Simulation summary

dinickel silicide (Ni2Si) (space group Pnma, #62), tin substitutional on nickel, the lowest of the inequivalent sites by optB86b-vdW on r2SCAN geometries (remark: not checked against measurements) -> Sn impurity formation energy, referenced to bulk Sn and bulk Ni 3.46 eV
Mg3CdTe4 (space group P-43m), Ge on Cd's site, an ordered alloy by hybrid DFT (HSE06) -> zero-phonon line for electron capture in charge state +1 1.71 eV, relaxation energy for electron capture in charge state +1 0.37 eV, mean phonon energy ħω for electron capture at q = +1 22 meV, lower bound on the Huang–Rhys factor S for electron capture in charge state +1 17.1, classical activation energy for non-radiative electron capture by a centre of charge +1 1.19 eV, PL band maximum ħω_max for radiative capture of a CBM electron in charge state +1 1.34 eV
zinc-blende GaP (space group F-43m), Ga on P's site, charge -1, spin 1/2, about Cs symmetry, nucleus: Ga with 4 Ga at 2.35 to 2.52 Å, part of the defect and with the most spin by DD-PBE0 on HSE06 geometries (remark: the isotropic part lacks core polarization) -> isotropic hyperfine parameter a(⁶⁹Ga) -48.2 MHz, dipolar hyperfine coupling T(⁶⁹Ga) (A∥ = A_iso + 2T) 81.5 MHz
anatase TiO2 (I41/amd) containing 9.1×10²⁰ cm⁻³ substitutional W on Ti sites (3.12% site fraction), periodic array of neutral dopants, at the undoped r2SCAN lattice, no spin-orbit coupling by LAK on r2SCAN geometries (remark: not checked against measurements) -> VBM energy of the doped crystal relative to the pristine VBM, after alignment at the host cores -0.084 eV, VBM spectral weight 99 %, W-projected weight of the valence-band edge 0.1 %, VB edge exchange splitting (minority spin minus majority spin) -0.001 eV, doping-induced conduction band edge shift (aligned at the host cores) -0.026 eV, band-unfolding weight of the CBM state 86 %
beta-silicon nitride, pair made of a magnesium substitutional on silicon and a carbon substitutional on nitrogen, in its lowest form at each charge by DD-r2SCAN (remark: the pair may not be bound; the supercell may bias an open shell's anisotropy; not checked against measurements) -> lowest eigenvalue of the elastic dipole tensor in charge state -2, with the Fermi level at the VBM (positive for lattice expansion) 16.0 eV, elastic dipole tensor, middle principal component, q = -2, EF at VBM, positive if the defect expands the lattice 22.6 eV, largest principal value of the elastic dipole tensor in charge state -2 with the Fermi level at the VBM (positive for lattice expansion) 29.0 eV
hydroxyl-terminated α-Al2O3(0001) (15.3 μ-OH/nm²), band of the symmetric Si-C stretch of CH3 bonded to Si (one mode per cell) at the reacting site before the step O-SiMe3* + Al2Me6 → O-Al2Me5* + SiMe4 (earlier: SiMe3(NMe2) binds at O-H and loses NMe2 as HNMe2), 1.4 nm² cell by rev-vdW-DF2 (remark: such values missed their lab check in r2SCAN+rVV10) -> harmonic frequency 619 cm-1
amorphous In-Zn mixed oxide with a molar In-to-Zn ratio of 1:3, Zn atom (bonded to 4 O; 2.30 Å from the defect) at an O vacancy holding one H (charge -1; as H on metal; the missing O was bonded to 1 In and 3 Zn; nearest metals Zn at 1.3 Å, In at 2.0 Å, Zn at 2.1 Å, Zn at 2.3 Å and Zn at 3.1 Å) by DFT (r2SCAN) (remark: such values missed their lab check; a learned potential made the glass; it may ionize in a larger cell; metals trap two of the electrons, and in HSE06 such forms are almost never as stable as charge +1) -> QCC C_Q for Zn-67 25.5 MHz, EFG tensor asymmetry 0.65
α-quartz germania (space group P3121, #152), pair made of a missing oxygen atom and a hafnium substitutional on germanium, charge +1, spin 1/2, about C1 symmetry, nucleus: Ge with 3 O at 1.77 to 1.78 Å, with the most spin by hybrid DFT (HSE06) (remark: this charge is never the stable one; the isotropic part lacks core polarization) -> isotropic component of the germanium-73 hyperfine tensor -650 MHz, ⁷³Ge axial hyperfine parameter b (defined by A∥ = a + 2b) -22.2 MHz
AlN(0001) with 3/4 ML of F (1 ML = one per top-layer Al atom), Cl atom (in ClH2Si; bonded to Si, and to Al of the surface) of reacted SiH2Cl2 (split into ClH2Si (on Al and F) and Cl (on Al)), coverage 1.00 per nm² by PBEsol ΔSCF on r2SCAN+rVV10 geometries (remark: its lab check passed, but had no case like this; the slab has an unscreened polarization field; the slab's own field lowers the top's lines by roughly 0.55 eV against the substrate's; other products may be lower) -> Cl 2p3/2 BE (vs. E_vac of the adsorbate-free surface, one-point calibration to experiment) 207.04 eV
interstitial C near the interface of nitrided SiO2 on the polar faces of 4H-SiC, 0.6 Å into the amorphous SiO2 from interface 2, the C face, (000-1), of 4H-SiC against nitrided SiO2, bonded to 1 N + 1 O + 1 Si at charge +2, bonded to 1 N + 1 O + 2 Si at charge -2 by hybrid DFT (HSE06) (remark: one site in one model; includes a wider rearrangement of the stack; its depth differs with its charge; this method missed its lab check) -> Hubbard U of the defect level, U_eff, with q = +1 as the middle charge state -0.84 eV, Hubbard U of the defect level, U_eff, with q = 0 as the middle charge state 3.55 eV
Al(C2H5)2Cl on Al/Cu-terminated η2-CuAl(001) (axis setting b < c < a) by rev-vdW-DF2 -> change in zero-point energy upon adsorption 0 eV, net Bader charge of the adsorbate -0.34 e, ΔΦ_ads at an area of 1.23 nm² per adsorbate -0.14 eV, largest harmonic frequency of the adsorbed species 3013 cm-1
amorphous In-Ga-Zn oxide (In:Ga:Zn = 10:1:1), O atom (bonded to 3 In and 1 Ga; 2.41 Å from the defect) at an O vacancy holding one H (charge +1; as H on metal; the missing O was bonded to 2 In and 1 Ga; nearest metals In at 1.8 Å, In at 2.2 Å, Ga at 2.8 Å, In at 3.2 Å and In at 3.6 Å) by HSE06 on r2SCAN geometries (remark: such values missed their lab check; a learned potential made the glass) -> oxygen-17 quadrupolar coupling C_Q -3.48 MHz
hafnon (hafnium silicate), iron substitutional on hafnium, net spin 5 μB at charge -1 and 4 μB at charge -2 by DD-r2SCAN -> ΔQ (-1/-2) 1.58 amu^½ Å, maximum displacement of any atom between the q = -1 and q = -2 geometries 0.09 Å
alpha-quartz silica, pair made of interstitial hydrogen and a missing silicon atom, net spin 0 μB at charge -1 and 1 μB at charge -2 by DD-r2SCAN (remark: a lower electronic state was found; one charge is never the lowest (negative U); such values missed their lab check) -> vertical optical ionization energy, electron to the conduction band, initial charge state -2 8.48 eV, vertical luminescence energy for valence-band hole capture, initial defect charge -2 2.10 eV
1 Zr_Mg + 2 Li_Mg in 16-formula-unit rock-salt MgO, lowest arrangement found, stress-free, space group Cm, pseudocubic axes a ≤ b ≤ c, single domain at 0 K and fixed strain by DFT (LDA) (remark: the same calculation in r2SCAN+rVV10 missed its lab check; r2SCAN+rVV10 misses the rise in permittivity seen in real (Be,Mg)O films) -> mean zero-frequency dielectric permittivity ε(0) 11.8, static dielectric constant along a 11.7, static κ along the b axis 12.0, static permittivity εc 11.6
Ruddlesden-Popper Sr5Ti4O13 with 4 Ca for Sr in 2 formula units, lowest arrangement found, stress-free, space group C2221, the ideal Ruddlesden-Popper cell's axes a ≤ b, single domain at 0 K and fixed strain by DFT (LDA) (remark: the same calculation in r2SCAN+rVV10 missed its lab check; functionals disagree over twofold along one direction) -> mean zero-frequency dielectric permittivity ε(0) 135, static dielectric constant along a 179, static κ along the b axis 179, static permittivity εc 45.4